Simulation summary

The point defect Cd$_\text{Ga}$ in Al$_7$GaN$_8$ (Cm) (chemically ordered alloy) was studied in r²SCAN, where its number of unpaired electrons in the 0 charge state equals 1 and its number of unpaired electrons in the -1 charge state equals 0.0.

An In atom (bonded to 5 O at 2.08 to 2.25 Å) in low-density a-InGaZnO$_4$ model with ρ = 4.75 g·cm⁻³ (quenched, defect-free, sample ID 7) was studied in r2SCAN with semicore states (remark: such values missed their lab check, which had only other elements; a learned potential made the glass), where its ¹¹⁵In NMR quadrupolar coupling parameter C_Q equals 246 MHz.

Within ωB97M-V//PBE0-D3(BJ), the gas-phase reaction BH2(SiH3) → BH + SiH4 (remark: not checked against measurements) is found to have an enthalpy of reaction at 298 K of 320.3 kJ mol⁻¹, a reaction free energy at 298 K and 1 bar of 289 kJ mol⁻¹, a reaction free energy at 500 K and 1 bar of 267 kJ mol⁻¹ and a reaction free energy at 700 K and 1 bar of 246 kJ mol⁻¹.

Within RPBE on rescaled rev-vdW-DF2 geometries, the Pt_Si defect in the topmost plane of the Si-terminated (10$\bar{1}$2) surface of NbSi$_2$ (remark: the same calculation in rev-vdW-DF2 missed its lab check on pure metals) is found to have a substitutional formation energy E$_{form}$ (Pt supplied by solid platinum, Si removed to solid silicon) of 0.59 eV and a ΔE$_{seg}$ (this site minus the equivalent site at 4.1 Å depth) of -0.47 eV.

Within GGA-PBEsol, amorphous Sc$_{20}$Al$_{80}$ (a-Sc$_{20}$Al$_{80}$) (melt-quench model) (remark: a learned potential made the glass) is found to have a minimum Sc–Sc nearest-neighbour separation of 3.03 angstrom, a smallest distance between scandium and aluminum atoms of 2.66 angstrom and a minimum Al–Al nearest-neighbour separation of 2.52 angstrom.

Within r²SCAN, the asymmetric 21.8° grain boundary (1 -5 3)/(1 -17 5) (Σ21) in fcc Cu is found to have a V$_{xs}$/A of 0.16 angstrom and a minimum Cu-Cu distance of 2.32 angstrom.

Al–acac bond breaking (Al(acac)I* → AlI* + acac*) on the Al/Sc-terminated Al$_3$Sc(111) slab (acac: acetylacetonate) was studied in rev-vdW-DF2 (remark: this method puts whole depositions too far uphill), where its reaction energy for separately adsorbed reactants and products equals 0.30 eV.

Within optB88-vdW//rev-vdW-DF2, the reaction CO* → C* + O* on Sc/Si-terminated ScSi(010) (axes c < a < b) (remark: not checked against measurements; the program warned about an electronic state) is found to have a reaction energy for separately adsorbed reactants and products of -0.49 eV.

Within r2SCAN-D4//ωB97X-D3(BJ), the dissociative (e,2e) ionization of gas-phase W(CO)$_3$(NH$_3$) to NH$_3$⁺ and neutral W(CO)$_3$ (remark: not checked against measurements) is found to have a thermochemical threshold E$_{th}$(0 K) of 11.55 eV.

Within RPBE, GaN (P6$_3$mc) (wurtzite-type, uniaxial tensile stress ∥ [2$\bar{1}$$\bar{1}$0] added to a fixed isotropic tension of 2 GPa, cell otherwise relaxed, stress and strain taken from the prestressed state) is found to have a σ$_{true}$ at 1% tensile strain of 2.58 GPa, a σ$_{true}$ at 2.5% tensile strain of 6.16 GPa, a σ$_{true}$ at 5% tensile strain of 11.7 GPa, a σ$_{true}$ at 7.5% tensile strain of 16.5 GPa, a σ$_{true}$ at 10% tensile strain of 20.5 GPa and a σ$_{true}$ at 12.5% tensile strain of 23.8 GPa.

Within PBEsol on HSE06 geometries, Cl on C's site in C (Fd-3m) (charge +1, spin 1, about C2v symmetry) (remark: such values missed their lab check; not corrected for spin contamination) is found to have an electron spin dipole-dipole part of the fine-structure parameter D of 3315 MHz and a magnitude of the zero-field splitting parameter E (spin-spin contribution only) of 821 MHz.

One triplet O2 molecule in SiO$_2$ (amorphous) (at one cell's bottleneck, in a ring of 9 Si and 9 O atoms, centred 2.25 Å from the nearest atom of the undisturbed glass, closest contact O to O 2.56 Å, at the transition state) was studied in r2SCAN+rVV10 (remark: a learned potential made the glass; the search can miss sites where the gas takes an electron or reacts), where its Bader charge q$_{mol}$ of the molecule equals -0.03 e, its molecular spin moment ratio μ$_{mol}$/μ$_{free}$ equals 0.99, its molecular bond length equals 1.224 angstrom, its max. glass-atom displacement equals 0.29 angstrom and its distortion energy of the glass matrix equals 0.27 eV.

the aqueous equilibrium [WOF5]⁻ + HF ⇌ [WF6(OH)]⁻ was studied in PBE0-D3(BJ)/SMD//B3LYP-D4 with no outer waters (remark: not checked against measurements, and ωB97M-V/SMD's mean absolute error on binding constants is 8.1 log units), where its log K value for the reaction at 25 °C equals -12.3.

a freestanding (111)-oriented HfO$_2$ thin film 3 cation layers thick, cut from the ferroelectric orthorhombic Pca2_1 phase (c-axis polarization, 1×2 surface periodicity, positive face gaining and negative face losing 1 O²⁻ per 90 Å²) was studied in one-shot HSE06 on r2SCAN+rVV10 orbitals and geometries (remark: this method missed its lab check; the k-mesh can miss a band edge), where its ionization energy (IE) from the bulk VBM at the face with positive polarization charge equals 8.24 eV and its ionisation energy I from bulk E$_v$ at the surface with negative bound charge equals 8.03 eV.

gaseous Zn(NiPr2)⁺ (triplet, cation of: (diisopropylamido)zinc) was studied in PBE0-D3(BJ)//ωB97X-D3(BJ) (remark: the singlet is spin-contaminated, so the true gap may differ much; a ground state's spin is unsure; the ion is at best metastable), where its electronic energy of the singlet state with respect to the triplet state equals 0.09 eV.

Within RPBE on r2SCAN geometries, the recoil ejection of SiHF2 from the surface of HF-treated Si(111) (starting termination of one H per top Si, uptake of 1.7 HF per nm²) (T = 0 K, supercell area 1.15 nm², outward normal recoil of the whole SiHF$_2$ species, with its Si atom 0.65 Å deeper than the topmost atom and 1 Si–Si bond to the surface) (remark: the same calculation in r2SCAN missed its lab check on differences between elements' cohesive energies) is found to have a frozen-fragment dissociation energy for loss of neutral SiHF$_2$ of 2.60 eV.

Within PW6B95-D3(BJ)//ωB97X-D3(BJ), the pre-reaction complex for the gas-phase abstraction reaction AlH(CH$_3$)$_2$ + OH → Al(CH$_3$)$_2$ + H$_2$O (doublet spin state) (remark: not checked against measurements) is found to have an enthalpy change from the free reactants at 298 K of -222.5 kJ mol⁻¹.

the first transition state in the aqueous cleavage of the Zn-O bond of Zn(OH)(H2O)2-OIn(OH)2(H2O) (a cluster model of an oxide of In, Ga, Zn or Sn, such as IGZO or ITO) by H3PO4 (3 further explicit waters, etchant at 1 mol/L, a path on which the metal first binds the new group; at this point: Zn-O forms) was studied in ωB97M-V/SMD//B3LYP-D4, where its Wiberg index of the scissile Zn–O bond to the leaving group equals 0.17, its IAO partial charge of the central Zn equals 1.57 e, its IAO-derived partial atomic charge on the O being displaced equals -1.02 e and its Wiberg bond order of the Zn–O bond being formed equals 0.04.

Within ωB97M-V//ωB97X-D3(BJ), the gas-phase dissociative electron attachment e⁻ + B(allyl)Me2 → B(allyl)Me⁻ + CH3 (remark: not checked against measurements) is found to have a thermochemical threshold E$_{th}$(0 K) of 2.54 eV.

Within rev-vdW-DF2, the band of the N-H stretch of weakly hydrogen-bonded NH bonded to two Si (mixed with the antisymmetric N-H stretch of NH2 bonded to Hf and Si; one mode per cell) at the reacting site after the step N-H* + Hf(NEtMe)4 → N-Hf(NEtMe)3* + HNEtMe on β-Si3N4(0001) with 6.0 NH2 and 6.0 NH per nm² (1.5 nm² cell) (remark: the product may have lower forms) is found to have an average length of the bonds undergoing the stretching vibration of 1.022 angstrom.

the reaction CO* → C* + O* on Mo(111) was studied in RPBE//rev-vdW-DF2 (remark: not checked against measurements), where its reaction energy for separately adsorbed reactants and products equals -0.62 eV.

Within CCSD(T)//ωB97X-D3(BJ), gas-phase negative ion formation via e⁻ + PtBr$_3$ → PtBr$_2$⁻ + Br (remark: not checked against measurements) is found to have a thermochemical threshold E$_{th}$(0 K) of -2.10 eV.

yttrium and germanium co-doped monoclinic ZrO$_2$ (P21/c) on 6.25% and 3.12% of cation sites respectively, with 1.56% of O sites vacant for charge compensation (cell and ions relaxed to zero stress, single Zr$_{29}$Y$_2$GeO$_{63}$ SQS cell) was studied in GGA-PBEsol (remark: not checked against measurements), where its ε$_∞$ (mean) equals 5.16.

SiI on Si-terminated Mo$_3$Si(110) was studied in RPBE//rev-vdW-DF2 (remark: the same calculation in rev-vdW-DF2 missed its lab check), where its formation energy relative to SiH$_4$(g), HI(g) and H$_2$(g) equals -1.17 eV.